LiCaHgAl [F-43m]
functional: SevenNet-l3i5 (machine-learned potential)
polycrystalline longitudinal sound velocity: 3.050 km/s
polycrystalline transverse sound velocity: 1.083 km/s
ΘD (elastic): 132.5 K

rock-salt SnSe
functional: MACE-MPA-0 (machine-learned potential)
polycrystalline longitudinal sound velocity: 3.534 km/s
polycrystalline transverse sound velocity: 1.831 km/s
ΘD (elastic): 201.9 K
observed: SnSe (Pnma): transverse speed of sound 1.25 km/s (ultrasonic pulse echo); SnSe (orthorhombic, Pnma): Debye temperature 210 K (80 K); SnSe (α, Pnma): longitudinal speed of sound 2717 m/s

cubic Cu2Se [Fm-3m]
functional: PW91
polycrystalline longitudinal sound velocity: 3.949 km/s
polycrystalline transverse sound velocity: 1.099 km/s
ΘD (elastic): 145.3 K
observed: Debye temperature 235 K (α)

ordered In₀.₅Ga₀.₅Sb [Ima2]
functional: PET-MAD-S 1.6 (machine-learned potential)
polycrystalline longitudinal sound velocity: 3.692 km/s
polycrystalline transverse sound velocity: 2.070 km/s
ΘD (elastic): 216.1 K

ErYZnCd [F-43m]
functional: PET-OMat-S (machine-learned potential)
polycrystalline longitudinal sound velocity: 3.543 km/s
polycrystalline transverse sound velocity: 1.934 km/s
ΘD (elastic): 221.3 K

rock-salt CdS
functional: GGA-PBEsol
polycrystalline longitudinal sound velocity: 4.878 km/s
polycrystalline transverse sound velocity: 2.654 km/s
ΘD (elastic): 325.5 K
observed: CdS (hexagonal, class 6mm, P63mc): transverse speed of sound 1800 m/s (piezoelectrically stiffened shear mode v4D); CdS (hexagonal, point group 6mm, P63mc): longitudinal speed of sound 4500 m/s (single crystal, extensional mode); CdS (wurtzite, P63mc): Debye temperature 219 K (0 K)

MgZnSc₄O₈ [F-43m]
functional: MACE-MPA-0 (machine-learned potential)
polycrystalline longitudinal sound velocity: 7.938 km/s
polycrystalline transverse sound velocity: 4.272 km/s
ΘD (elastic): 616.0 K

La₂CuVS₆ [Fm-3m]
functional: SevenNet-0 (machine-learned potential)
polycrystalline longitudinal sound velocity: 4.766 km/s
polycrystalline transverse sound velocity: 2.016 km/s
ΘD (elastic): 251.6 K